PBEsol+D3 gives a nanosheet of Al4 S1 Se2 Te1 (ΔL/L_0 = +4% along the in-plane direction orthogonal to a shortest lattice vector, other dimensions clamped) (remark: doubtful) a VBM depth below vacuum of 5.37 eV.
PBE predicts that a nanosheet of Mo1 Se1 Te1 (remark: doubtful) has a VBM depth below vacuum of 5.51 eV.
RPBE predicts that a nanosheet of ordered Cd0.5Mg0.5Cl2 (both in-plane lattice constants changed by +0.8%) has a VBM depth below vacuum of 8.08 eV.
HSE03 gives a nanosheet of Br4 Cr4 O1 S3 (remark: doubtful: the step to a band edge, which was taken from another method's bands, may not hold here) a VBM depth below vacuum of 6.87 eV.
HSE06 predicts that a nanosheet of GaS (gallium(II) sulfide) has a VBM depth below vacuum of 6.86 eV.
HSE06 predicts that a nanosheet of S2 Se1 Sn4 Te1 has a VBM depth below vacuum of 4.20 eV.
PBE gives a nanosheet of Bi1 S3 Sb1 (remark: doubtful) a VBM depth below vacuum of 6.03 eV.
LDA predicts that a nanosheet of ordered GeSe0.5Te0.5 has a VBM depth below vacuum of 4.52 eV.
rSCAN predicts that a nanosheet of HfNI (hafnium nitride iodide) has a VBM depth below vacuum of 5.29 eV.
PBEsol predicts that a nanosheet of S1 Te1 W1 (remark: doubtful) has a VBM depth below vacuum of 4.41 eV.
PBEsol gives a nanosheet of GeS (germanium monosulfide) (uniaxial strain ε_yy = +0.8%, y in-plane and ⊥ shortest lattice vector) a VBM depth below vacuum of 4.59 eV.
PBE gives a nanosheet of S1 Se1 Zr1 (remark: doubtful) a VBM depth below vacuum of 5.94 eV.